Computed values

At the HSE06 ΔSCF on r2SCAN+rVV10 geometries level, a surface O atom (bonded to H and Zn; accepting an H bond from O; 0.6 Å above the adsorbate-free surface's top heavy atom) beside intact adsorbed SiMe3(NMe2) on hydroxylated w-ZnO(0001) with a bridging OH coverage of 5.6 nm⁻² (0.92 nm⁻² coverage) (remark: its lab check passed, but had no case like this; the slab has an unscreened polarization field; the slab's own field lowers the top's lines by roughly 0.2 eV against the substrate's; a bond of the surface opens) shows an O 1s binding energy (referenced to the vacuum level of the adsorbate-free surface, calibrated to one measured line) of 533.57 eV and an O 1s relative binding energy (substrate line set to zero) of 0.45 eV. At the HSE06 ΔSCF on r2SCAN+rVV10 geometries level, a surface O atom (bonded to N of the adsorbate; 2.7 Å above the adsorbate-free surface's top heavy atom) beside reacted NF3 (split into NO (with O from the slab, on La and O) and 3 × F (on La)) on clean hexagonal La2O3(0001) (0.83 nm⁻² coverage) (remark: its lab check passed, but had no case like this; other products may be lower; a little less sure, as it converged slowly) shows an O 1s binding energy (referenced to the vacuum level of the adsorbate-free surface, calibrated to one measured line) of 537.81 eV. According to RPBE ΔSCF on r2SCAN+rVV10 geometries, an O atom (bonded to C; one of 3 alike) of intact adsorbed Cr(CO)6 on bare Mo(110) surface (0.89 nm⁻² coverage) (remark: its lab check passed, but had no case like this; a charge-transfer final state, so the main line may lie higher) has an O 1s binding energy (referenced to the Fermi level, calibrated to one measured line) of 532.70 eV. According to r2SCAN ΔSCF on r2SCAN+rVV10 geometries, a surface O atom (bonded to Si; 2.8 Å below the adsorbate-free surface's top heavy atom) beside adsorbed atomic F on α-cristobalite SiO2 (101) with silanol number αOH = 4.9 nm⁻² (single silanols) (0.61 nm⁻² coverage) (remark: its lab check passed, but had no case like this; at best metastable, as a reacted form is lower; a bond of the surface opens; less sure, as electrons probably drifted into a level that the hole pulls down; about the mean of a spin-split line) has an O 1s binding energy (referenced to the vacuum level of the adsorbate-free surface, calibrated to one measured line) of 536.83 eV, an O 1s relative binding energy (substrate line set to zero) of -1.15 eV and a final-state term of ΔEB(O 1s) relative to the substrate peak of -1.79 eV. At the PBEsol ΔSCF on r2SCAN+rVV10 geometries level, a surface O atom (bonded to 3 Hf, and to Si of the adsorbate; 0.5 Å below the adsorbate-free surface's top heavy atom) beside intact adsorbed SiH2(NHtBu)2 on clean (-111) face of HfO2 in the monoclinic phase (0.76 nm⁻² coverage) (remark: its lab check passed, but had no case like this; at best metastable, as a reacted form is lower) shows an O 1s binding energy (referenced to the vacuum level of the adsorbate-free surface, calibrated to one measured line) of 536.37 eV and an O 1s relative binding energy (substrate line set to zero) of 0.72 eV. At the PBEsol ΔSCF on r2SCAN+rVV10 geometries level, a surface O atom (bonded to Si, and to Zn of the adsorbate; level with the adsorbate-free surface's top heavy atom) beside the adsorbed product of the step O-H* + ZnEt2 → O-ZnEt* + C2H6 on Si0.5Ge0.5(100), with OH on each dimer's Si and H on its Ge, on alternate sides of the row (coverage 0.82 per nm²) (remark: its lab check passed, but had no case like this; one random arrangement of the alloy; the product may have lower forms) shows an O 1s binding energy (referenced to the vacuum level of the adsorbate-free surface, calibrated to one measured line) of 535.11 eV. At the HSE06 ΔSCF on r2SCAN+rVV10 geometries level, an O atom (bonded to 2 Ge of the surface) of reacted N2O (split into N2 (with no bond to the surface) and O (on Ge)) on dimerized Ge(100) (2×1) fully covered by OH/H pairs, one per dimer, with the OH groups in line along one side of the row (0.78 nm⁻² coverage) (remark: other products may be lower) shows an O 1s binding energy (referenced to the vacuum level of the adsorbate-free surface, calibrated to one measured line) of 534.84 eV. At the PBEsol ΔSCF on r2SCAN+rVV10 geometries level, an O atom (in C12H10Co2O6; bonded to C; one of 4 alike) of reacted dicobalt hexacarbonyl tert-butylacetylene (rearranged) on bare monoclinic ZrO2(-111) (coverage 0.75 per nm²) (remark: its lab check passed, but had no case like this; other products may be lower; less sure, as electrons probably drifted into a level that the hole pulls down) shows an O 1s binding energy (referenced to the vacuum level of the adsorbate-free surface, calibrated to one measured line) of 538.90 eV and an O 1s relative binding energy (substrate line set to zero) of 3.56 eV. At the HSE06 ΔSCF on r2SCAN+rVV10 geometries level, a surface O atom (bonded to In, and to Sn of the adsorbate; accepting an H bond from O; 0.7 Å above the adsorbate-free surface's top heavy atom) beside the adsorbed product of the step O-Sn(NMe2)3* + H2O → O-Sn(NMe2)2(OH)* + HNMe2 (earlier: Sn(NMe2)4 binds at O-H and loses NMe2 as HNMe2) on hydroxylated bixbyite In2O3(111) substrate with 3.4 × 10¹⁴ bridging OH groups/cm² (0.56 nm⁻² coverage) (remark: its lab check passed, but had no case like this; the product may have lower forms) shows an O 1s binding energy (referenced to the vacuum level of the adsorbate-free surface, calibrated to one measured line) of 533.65 eV and an O 1s relative binding energy (substrate line set to zero) of -0.17 eV. According to r2SCAN ΔSCF on r2SCAN+rVV10 geometries, an O atom (in Cl2OW; bonded to W) of reacted WOCl4 (split into Cl2OW (on Al and O) and 2 × Cl (on Al)) on clean (0001)-oriented α-Al2O3 surface (0.73 nm⁻² coverage) (remark: its lab check passed, but had no case like this; other products may be lower; less sure, as electrons probably drifted into a level that the hole pulls down) has an O 1s binding energy (referenced to the vacuum level of the adsorbate-free surface, calibrated to one measured line) of 536.71 eV, an O 1s relative binding energy (substrate line set to zero) of 1.37 eV and a final-state term of ΔEB(O 1s) relative to the substrate peak of -0.92 eV. At the PBEsol ΔSCF on r2SCAN+rVV10 geometries level, an O atom (in C4O4W; bonded to C; one of 4 alike) of the adsorbed product of the step W(CO)5* → W(CO)4* + CO* (earlier: W(CO)6 dissociates at its bond to CO) on bare Pt(111) surface (0.94 nm⁻² coverage) (remark: its lab check passed, but had no case like this; the program warned about the relaxation's electronic state; the product may have lower forms) shows an O 1s binding energy (referenced to the Fermi level, calibrated to one measured line) of 531.66 eV. At the PBEsol ΔSCF on r2SCAN+rVV10 geometries level, an O atom (in CH3O3S; bonded to S; accepting an H bond from O) of reacted MeSO3H (split into CH3O3S (on Ti) and H (on O)) on hydroxylated anatase TiO2(001), with 4.7 terminal OH per nm² (coverage 0.78 per nm²) (remark: its lab check passed, but had no case like this; the real surface's full reconstruction is left out; other products may be lower) shows an O 1s binding energy (referenced to the vacuum level of the adsorbate-free surface, calibrated to one measured line) of 537.72 eV and an O 1s relative binding energy (substrate line set to zero) of 2.03 eV. According to PBEsol ΔSCF on r2SCAN+rVV10 geometries, a surface O atom (bonded to 2 Si; 0.9 Å below the adsorbate-free surface's top heavy atom) beside reacted GeCl4 (split into Cl3Ge (on Si) and Cl (on Si)) on dimerized Si(100) (2×1) fully covered by OH/H pairs, one per dimer, with the OH groups in line along one side of the row (0.85 nm⁻² coverage) (remark: its lab check passed, but had no case like this; the surface is metastable, as it has a lower form; includes a rearrangement of the slab; other products may be lower) has an O 1s binding energy (referenced to the vacuum level of the adsorbate-free surface, calibrated to one measured line) of 535.70 eV. At the r2SCAN ΔSCF level, an O atom (bonded to 3 Zr at 2.09 to 2.11 Å; 2.8 Å from the defect's centre; 4.7 Å into the monoclinic ZrO2(010) from the electrode's outer plane) at interstitial O (4.3 Å into the monoclinic ZrO2(010) from the electrode's outer plane) in a stack of (010)-oriented monoclinic ZrO2 between two (001)-oriented TiN electrodes with O added at an areal density of 5.5 nm⁻² (remark: atoms' shifts narrowly missed their lab check; one small model of the interface; includes a wider rearrangement of the stack; the oxide's binding energies are probably too high) shows an O 1s BE (vs. EF, calibrated to one measured line) of 530.25 eV. According to HSE06 ΔSCF on r2SCAN+rVV10 geometries, a surface O atom (bonded to Zn and Ga, and to Sn of the adsorbate; 0.5 Å below the adsorbate-free surface's top heavy atom) beside the adsorbed product of the step O-Sn(iPr)(NMe2)2* + H2O → O-Sn(iPr)(NMe2)(OH)* + HNMe2 (earlier: Sn(iPr)(NMe2)3 binds at O-H and loses NMe2 as HNMe2) on am-InGaZnO4 with a surface OH concentration of 6.9 per nm² (0.86 nm⁻² coverage) (remark: its lab check passed, but had no case like this; one small patch, and a learned potential made the glass; the surface is metastable, as it has a lower form; the product may have lower forms) has an O 1s binding energy (referenced to the vacuum level of the adsorbate-free surface, calibrated to one measured line) of 534.73 eV and an O 1s relative binding energy (substrate line set to zero) of 0.19 eV. According to RPBE ΔSCF on r2SCAN+rVV10 geometries, an O atom (in C12H9Co2O6; bonded to C, and to Ru of the surface; O-C 1.28 Å, O-surface Ru 2.11 Å) of reacted dicobalt hexacarbonyl tert-butylacetylene (split into C12H9Co2O6 (on O and Ru) and H (on Ru)) on Ru(0001) surface with a 1/4 ML p(2×2) oxygen adlayer in hcp hollow sites (0.57 nm⁻² coverage) (remark: its lab check passed, but had no case like this; other products may be lower) has an O 1s binding energy (referenced to the Fermi level, calibrated to one measured line) of 530.55 eV.